Simulation summary

With r²SCAN, we obtain for an O atom (bonded to 2 In and 1 Zn; 3.96 Å from the defect) at interstitial H (charge +1; as a hydroxyl; nearest metals Zn at 2.4 Å, Ga at 2.5 Å, In at 2.7 Å, Zn at 2.8 Å and Ga at 3.1 Å) in In-Ga-Zn oxide (amorphous, 2:1:1 metal atomic ratio) (remark: not checked against measurements; a learned potential made the glass; without the cell's charged background, about 0.2 eV higher per unit of positive charge; with the core hole its sign may differ) an initial-state O 1s core-level binding energy shift relative to the O average in the defect-free film of -0.36 eV and an initial-state O 1s core-level binding energy shift relative to the same atom in the defect-free structure of -0.03 eV.
Calculations on an O atom (bonded to 3 In; 3.06 Å from the defect) at an O vacancy (charge 0; the missing O was bonded to 4 In; nearest metals In at 1.9 Å, In at 2.0 Å, In at 2.6 Å, In at 2.6 Å and In at 3.6 Å) in In-Ga-Zn oxide (amorphous, 3:1:1 metal atomic ratio) with r²SCAN (remark: not checked against measurements; a learned potential made the glass; with the core hole its sign may differ) yield an initial-state O 1s core-level binding energy shift relative to the O average in the defect-free film of 0.09 eV and an initial-state O 1s core-level binding energy shift relative to the same atom in the defect-free structure of 0.20 eV.
Calculations on an O atom (bonded to 3 In and 1 Ga; 3.62 Å from the defect) at an O vacancy (charge +2; the missing O was bonded to 1 In, 1 Ga and 2 Zn; nearest metals In at 2.2 Å, Ga at 2.4 Å, Zn at 2.4 Å, Zn at 2.5 Å and In at 3.6 Å) in amorphous InGaZnO4 generated with a cooling rate of 270 K/ps with r²SCAN (remark: not checked against measurements; a learned potential made the glass; without the cell's charged background, about 0.2 eV higher per unit of positive charge; with the core hole its sign may differ) yield an initial-state O 1s core-level binding energy shift relative to the O average in the defect-free film of 0.12 eV and an initial-state O 1s core-level binding energy shift relative to the same atom in the defect-free structure of -0.09 eV.
Calculations on an O atom (bonded to 2 Ga and 1 Zn; 3.14 Å from the defect) at an O vacancy (charge 0; the missing O was bonded to 3 Ga; nearest metals Ga at 1.5 Å, Ga at 1.7 Å, Ga at 2.6 Å, Ga at 3.4 Å and Zn at 3.4 Å) in In-Ga-Zn oxide (amorphous, 1:2:1 metal atomic ratio) with r²SCAN (remark: not checked against measurements; a learned potential made the glass; with the core hole its sign may differ) yield an initial-state O 1s core-level binding energy shift relative to the O average in the defect-free film of -0.17 eV and an initial-state O 1s core-level binding energy shift relative to the same atom in the defect-free structure of -0.26 eV.
Calculations on an O atom (bonded to 3 Ga; 3.26 Å from the defect) at interstitial H (charge -1; as H on metal; nearest metals Ga at 1.5 Å, Ga at 3.0 Å, Ga at 3.1 Å, Ga at 3.1 Å and Ga at 3.2 Å) in amorphous Ga2O3 with r²SCAN (remark: not checked against measurements; a learned potential made the glass; usually not the lowest form at this charge; without the cell's charged background, about 0.2 eV higher per unit of positive charge; with the core hole its sign may differ) yield an initial-state O 1s core-level binding energy shift relative to the O average in the defect-free film of 0.14 eV and an initial-state O 1s core-level binding energy shift relative to the same atom in the defect-free structure of -0.09 eV.
With r²SCAN, we obtain for an O atom (bonded to 1 In and 3 Zn; 3.69 Å from the defect) at an O vacancy (charge +2; the missing O was bonded to 2 In and 1 Ga; nearest metals Ga at 2.4 Å, In at 2.6 Å, Ga at 3.2 Å, In at 3.3 Å and Zn at 3.4 Å) in amorphous In-Ga-Zn oxide (In:Ga:Zn = 3:1:2) (remark: not checked against measurements; a learned potential made the glass; without the cell's charged background, about 0.2 eV higher per unit of positive charge; with the core hole its sign may differ) an initial-state O 1s core-level binding energy shift relative to the O average in the defect-free film of 0.33 eV and an initial-state O 1s core-level binding energy shift relative to the same atom in the defect-free structure of 0.35 eV.
Calculations on an O atom (bonded to 2 In and 2 Ga; 3.37 Å from the defect) at an O vacancy holding one H (charge +1; as H on metal; the missing O was bonded to 3 In and 1 Ga; nearest metals Ga at 1.9 Å, In at 2.2 Å, In at 2.5 Å, In at 2.8 Å and In at 3.2 Å) in amorphous In-Ga oxide (In:Ga = 1:1) with r²SCAN (remark: not checked against measurements; a learned potential made the glass; without the cell's charged background, about 0.2 eV higher per unit of positive charge; with the core hole its sign may differ) yield an initial-state O 1s core-level binding energy shift relative to the O average in the defect-free film of -0.09 eV and an initial-state O 1s core-level binding energy shift relative to the same atom in the defect-free structure of 0.09 eV.
With r²SCAN, we obtain for an O atom (neighbours Ga at 1.88 Å (which has 4 O), Zn at 2.03 Å (4 O), Zn at 2.04 Å (4 O), Zn at 2.08 Å (3 O); 2.91 Å from the defect) at interstitial H (charge -1; as H on metal; nearest metals Zn at 1.7 Å, Zn at 1.7 Å, Zn at 2.9 Å, Ga at 3.0 Å and Zn at 3.3 Å) in In-Ga-Zn oxide (amorphous, 1:3:6 metal atomic ratio) (remark: not checked against measurements; a learned potential made the glass; usually not the lowest form at this charge; includes a lasting rearrangement of the glass; without the cell's charged background, about 0.2 eV higher per unit of positive charge; with the core hole its sign may differ) an initial-state O 1s core-level binding energy shift relative to the O average in the defect-free film of 0.81 eV and an initial-state O 1s core-level binding energy shift relative to the same atom in the defect-free structure of 0.61 eV.
With r²SCAN, we obtain for an O atom (bonded to 2 Ga and 1 Zn; 2.87 Å from the defect) at an O vacancy (charge +2; the missing O was bonded to 2 Ga and 1 Zn; nearest metals Zn at 2.1 Å, Ga at 2.3 Å, Ga at 2.8 Å, Zn at 3.1 Å and In at 3.1 Å) in amorphous In-Ga-Zn oxide (In:Ga:Zn = 2:1:2) (remark: not checked against measurements; a learned potential made the glass; without the cell's charged background, about 0.2 eV higher per unit of positive charge; with the core hole its sign may differ) an initial-state O 1s core-level binding energy shift relative to the O average in the defect-free film of 0.26 eV and an initial-state O 1s core-level binding energy shift relative to the same atom in the defect-free structure of 0.09 eV.
With r²SCAN, we obtain for an O atom (bonded to 2 In, 1 Ga and 1 Zn; 3.50 Å from the defect) at an O vacancy holding one H (charge -1; as H on metal; the missing O was bonded to 1 In, 1 Ga and 1 Zn; nearest metals Zn at 1.8 Å, In at 1.8 Å, In at 2.8 Å, In at 2.9 Å and Ga at 3.1 Å) in In-Ga-Zn oxide (amorphous, 4:2:3 metal atomic ratio) (remark: not checked against measurements; a learned potential made the glass; metals trap two of the electrons, and in HSE06 such forms are almost never as stable as charge +1; without the cell's charged background, about 0.2 eV higher per unit of positive charge; with the core hole its sign may differ) an initial-state O 1s core-level binding energy shift relative to the O average in the defect-free film of -0.14 eV and an initial-state O 1s core-level binding energy shift relative to the same atom in the defect-free structure of -0.06 eV.
Calculations on an O atom (bonded to 1 In and 2 Zn; 3.24 Å from the defect) at an O vacancy holding two H (charge 0; as two H on metals; the missing O was bonded to 3 In; nearest metals In at 2.0 Å, In at 2.3 Å, In at 2.8 Å, Zn at 3.5 Å and Zn at 3.6 Å) in non-crystalline In-Zn oxide of metal composition In:Zn = 1:5 with r²SCAN (remark: not checked against measurements; a learned potential made the glass; with the core hole its sign may differ) yield an initial-state O 1s core-level binding energy shift relative to the O average in the defect-free film of -0.51 eV and an initial-state O 1s core-level binding energy shift relative to the same atom in the defect-free structure of -0.01 eV.
With r²SCAN, we obtain for an O atom (bonded to 1 In and 2 Zn; to 1 In and 3 Zn without the defect; 2.52 Å from the defect) at an O vacancy holding one H (charge +1; as H on metal; the missing O was bonded to 2 In and 2 Zn; nearest metals In at 1.9 Å, Zn at 2.5 Å, In at 2.6 Å, Zn at 3.0 Å and Zn at 3.4 Å) in amorphous In-Ga-Zn oxide (In:Ga:Zn = 1:1:2) (remark: not checked against measurements; a learned potential made the glass; without the cell's charged background, about 0.2 eV higher per unit of positive charge; with the core hole its sign may differ) an initial-state O 1s core-level binding energy shift relative to the O average in the defect-free film of -0.37 eV and an initial-state O 1s core-level binding energy shift relative to the same atom in the defect-free structure of -0.20 eV.
With r²SCAN, we obtain for an O atom (bonded to 2 In and 2 Zn; 3.70 Å from the defect) at an O vacancy (charge +2; the missing O was bonded to 1 In and 3 Zn; nearest metals In at 2.3 Å, Zn at 2.4 Å, Zn at 2.5 Å, Zn at 2.7 Å and Zn at 3.3 Å) in non-crystalline In-Zn oxide of metal composition In:Zn = 1:2 (remark: not checked against measurements; a learned potential made the glass; without the cell's charged background, about 0.2 eV higher per unit of positive charge; with the core hole its sign may differ) an initial-state O 1s core-level binding energy shift relative to the O average in the defect-free film of 0.19 eV and an initial-state O 1s core-level binding energy shift relative to the same atom in the defect-free structure of 0.15 eV.
Calculations on an O atom (neighbours Zn at 1.89 Å (which has 3 O), Zn at 1.98 Å (4 O), Zn at 2.06 Å (4 O), Zn at 2.17 Å (3 O); 3.3 Å from the defect) at an O vacancy holding one H (charge -1; as H on metal; the missing O was bonded to 4 Zn; nearest metals Zn at 1.7 Å, Zn at 2.1 Å, Zn at 2.2 Å, Zn at 2.7 Å and Ga at 3.1 Å) in non-crystalline Ga-Zn oxide of metal composition Ga:Zn = 1:5 with r²SCAN (remark: not checked against measurements; a learned potential made the glass; it may ionize in a larger cell; metals trap two of the electrons, and in HSE06 such forms are almost never as stable as charge +1; without the cell's charged background, about 0.2 eV higher per unit of positive charge; with the core hole its sign may differ) yield an initial-state O 1s core-level binding energy shift relative to the O average in the defect-free film of 0.03 eV and an initial-state O 1s core-level binding energy shift relative to the same atom in the defect-free structure of -0.59 eV.